compound  space group  functional  result
V2MgBr6  #12  r²SCAN+U+rVV10 shifted to the HSE06 gap  long-wavelength refractive index 1.91; clamped-ion dielectric permittivity ε(∞) 3.66; n(589 nm) 1.95; long-wavelength refractive-index anisotropy 0.052; Δn(589 nm) 0.059; V_d 34
CuTcO4  Cmcm  r²SCAN shifted to the HSE06 gap  long-wavelength refractive index 3.19; clamped-ion dielectric permittivity ε(∞) 10.2; n(589 nm) 3.59; long-wavelength refractive-index anisotropy 0.411; Δn(589 nm) 2.421; optical absorption edge at 1 μm⁻¹ (direct transitions only) 1.13 eV
La2PdScO6  C2/m  r²SCAN shifted to the HSE06 gap  long-wavelength refractive index 2.30; clamped-ion dielectric permittivity ε(∞) 5.29; n(589 nm) 2.48; long-wavelength refractive-index anisotropy 0.138; Δn(589 nm) 0.360; optical absorption edge at 1 μm⁻¹ (direct transitions only) 2.59 eV
HgRbSe  #25  r²SCAN+rVV10 shifted to the HSE06 gap  long-wavelength refractive index 2.07; clamped-ion dielectric permittivity ε(∞) 4.30; n(589 nm) 2.25; long-wavelength refractive-index anisotropy 0.689; Δn(589 nm) 0.940; optical absorption edge at 1 μm⁻¹ (direct transitions only) 2.77 eV